Calculated properties

We ran r2SCAN on FeRb₂O₂ [I4/mmm] and found that its ΔHf is -1.28 eV/atom. We ran PBE on Co₆ScCe₂ [P3̄m1] (ISPIN = 1) and found that its V/N is 14.3 A^3/atom. We ran r2SCAN+rVV10 on AuAgSe₃ [P2₁/m] and found that its V/N is 24.6 A^3/atom. In experiments on TiO2 (C2/m), the density is 3.73 g/cm³ (TiO2(B), monoclinic). In experiments on TiO2 (anatase, I41/amd), the smallest direct gap is 3.5 eV. When TiO₂-B is calculated with r2SCANh, the calculated Eg^dir is 4.17 eV, the ρ is 3.70 g cm⁻³ and the ΔE vs. competing phases is 76 meV/atom. We ran r2SCAN on Cs2Cu3ZrF12 [R-3m] and found that its calculated electronic band gap is 1.28 eV. When Ga₂Ru₆Ca₃Ge₄ [I4/mmm] is calculated with r2SCAN, the V/N is 18.1 A^3/atom. We ran r2SCAN on SnAlPt [F4̄3m] and found that its ρ is 9.65 g cm⁻³, its energy of cohesion is 4.88 eV/atom and its N(EF) is 0.331 per eV per atom. We ran r2SCAN+rVV10 on BeHF [Pmna] and found that its magnetization M is 0.00 Bohr magnetons per atom.